DFT results

## Pb2Bi (P-3m1, trigonal)
optB86b-vdW results
mean atomic volume: 30.8 Å^3/atom

## SnC2NH8I3 (Pm, monoclinic)
optB86b-vdW results
mean atomic volume: 17.5 Å^3/atom

## InRhO3 (R-3, rhombohedral)
r2SCAN results
mean atomic volume: 11.7 Å^3/atom

## Lu3Au3Bi2Sb2 (I2_13, cubic)
r2SCAN+rVV10 results
mean atomic volume: 23.9 Å^3/atom

## PdBe2 (Fd-3m, cubic)
PBEsol results
mean atomic volume: 9.8 Å^3/atom

## Cs2Cr3Hf4Si3O24 (C2, monoclinic)
r2SCAN results
mean atomic volume: 16.1 Å^3/atom

## BiScSe3 (R3m)
vdW-DF-cx results
mean atomic volume: 25.8 Å^3/atom

## Cs5NiO2(O2)2 (P-1)
r2SCAN+U results
mean atomic volume: 24.4 Å^3/atom

## Na6Cu3Ti2SnO12 (C2/m, monoclinic)
r2SCANh results
mean atomic volume: 10.8 Å^3/atom

## CsAgCuTaTe4 (Ama2, orthorhombic)
r2SCAN results
mean atomic volume: 35.3 Å^3/atom

## AgThNTe (P4/nmm, tetragonal)
r2SCANh results
mean atomic volume: 22.1 Å^3/atom

## Bi2MnO4 (Imm2)
r2SCAN+U results
mean atomic volume: 15.0 Å^3/atom